According to RPBE on rescaled r²SCAN geometries, a free-standing 0.48 nm thick (10-10) film of Re (P63/mmc) (4 atomic layers, both faces Re-terminated and cut 0.80 Å above the next layer, 300 K, current along [1-210]) (remark: not checked against measurements) has a ballistic Landauer conductance per unit width at μ − EF = -0.2 eV of 9.12 G₀/nm, a ballistic Landauer conductance per unit width at μ − EF = -0.1 eV of 9.21 G₀/nm, a ballistic Landauer conductance per unit width at μ − EF = +0.1 eV of 9.02 G₀/nm and a ballistic Landauer conductance per unit width at μ − EF = +0.2 eV of 8.68 G₀/nm. At the PBEsol on rescaled r²SCAN geometries level, a free-standing 2.97 nm thick (111) film of OsSi (Pm-3m) (35 atomic layers, both faces Si-terminated, 300 K, current along [1-21]) (remark: not checked against measurements) shows a ballistic electrical conductance per unit transverse length of 14.9 G₀/nm, a G_ballistic/A of 0.389 ×10¹⁵ S/m², a ballistic conductance per unit area normalised by its bulk value of 0.815 and a σ/σ_bulk in the constant relaxation time approximation with τ = τ_bulk of 0.556. At the RPBE on rescaled r²SCAN geometries level, a free-standing 0.78 nm thick (10-10) film of Cu2Al3 (P-3m1) (7 atomic layers, both faces Al-terminated, 300 K, current along [1-210]) (remark: not checked against measurements) shows a ballistic electrical conductance per unit transverse length of 9.43 G₀/nm, a G_ballistic/A of 0.918 ×10¹⁵ S/m², a ballistic conductance per unit area normalised by its bulk value of 1.51 and a σ/σ_bulk in the constant relaxation time approximation with τ = τ_bulk of 1.43. According to PBEsol + non-self-consistent spin-orbit coupling on rescaled r²SCAN geometries, an unsupported (0001) film with a thickness of 1.08 nm, made of osmium (P6₃/mmc, No. 194) (slab of 5 atomic layers, ordered N adlayer (7.7 atoms/nm²) on the top surface, 300 K, transport along [11̄00]) (remark: not checked against measurements) has a ballistic electrical conductance per unit transverse length of 16.1 G₀/nm, a G_ballistic/A of 1.16 ×10¹⁵ S/m², a ballistic conductance per unit area normalised by its bulk value of 1.06, a σ/σ_bulk in the constant relaxation time approximation with τ = τ_bulk of 0.718 and a ballistic conductance normalised by that of the bare film for the same transport direction of 0.771.